Simulation summary

According to PET-OMAD-S (machine-learned potential), cubic AlNbTaTi [F4̄3m] has a formation energy of -0.14 eV/atom.

At the r2SCAN+rVV10 level, monoclinic NbHfZr₂Se₈ [C2/m] ((100) biaxial strain, ε = +2%) (remark: without LO-TO splitting) shows a highest zone-center phonon frequency of 257 cm-1.